{"compound": "RuZnLaSrO6", "space_group": "Pc, No. 7", "method": "HSE06, on the structure from r2SCAN, of the electrons alone, at long wavelengths", "birefringence": 0.024, "refractive index": 2.305}
{"compound": "Ga3RuZr2", "space_group": "Cm, No. 8", "system": "(20-1) surface plane", "method": "r²SCAN", "surface energy [J/m2]": 1.4}